Simulation summary

Calculations on α-bismuth ferrite with PBEsol (remark: doubtful) yield a harmonic average of the effective mass of holes over crystal directions of 2.860 mₑ.
Calculations on orthorhombic Hf2S3Se [Imm2, No. 44] with PBE (remark: doubtful: the gap is so narrow that the bands may be inverted) yield a harmonic average of the effective mass of holes over crystal directions of 0.348 mₑ.
With LDA, we obtain for orthorhombic AgCuZrS3 [Cmcm, No. 63] a harmonic average of the effective mass of holes over crystal directions of 0.551 mₑ.
Calculations on orthorhombic HfZr3O8 [C222, No. 21] (biaxially strained by +3% in the (100) plane) with LDA (remark: doubtful) yield a harmonic average of the effective mass of holes over crystal directions of 1.969 mₑ.
With r²SCAN, we obtain for tetragonal WMoO6 [P4/nmm, No. 129] a harmonic average of the effective mass of holes over crystal directions of 1.564 mₑ.
Calculations on trigonal InScO3 [P3m1, No. 156] ((11-20) in-plane biaxial strain of +2.4%, no out-of-plane cell relaxation) with GLLB-SC (remark: doubtful) yield a harmonic average of the effective mass of holes over crystal directions of 1.536 mₑ.
Calculations on trigonal GaAlBN3 [P3m1, No. 156] with PBEsol yield a harmonic average of the effective mass of holes over crystal directions of 0.566 mₑ.
Calculations on rhombohedral GaScAl2O6 [R3, No. 146] (biaxially strained by -1.5% in the (0001) plane) with LDA yield a harmonic average of the effective mass of holes over crystal directions of 1.585 mₑ.
With WC, we obtain for rhombohedral Al2PAs [R3m, No. 160] a harmonic average of the effective mass of holes over crystal directions of 0.273 mₑ.
Calculations on orthorhombic Ga2B2N3As [Pmm2, No. 25] (under an applied pressure of 8 GPa) with LDA yield a harmonic average of the effective mass of holes over crystal directions of 1.088 mₑ.
With r²SCAN, we obtain for BaSrZr2O6 [Amm2] (+2.4% biaxial strain in the (001) plane) (remark: doubtful) a harmonic average of the effective mass of holes over crystal directions of 1.319 mₑ.
Calculations on rhombohedral Hf3Sn3N8 [R-3m, No. 166] with PBE (remark: doubtful: the gap is so narrow that the bands may be inverted) yield a harmonic average of the effective mass of holes over crystal directions of 0.348 mₑ.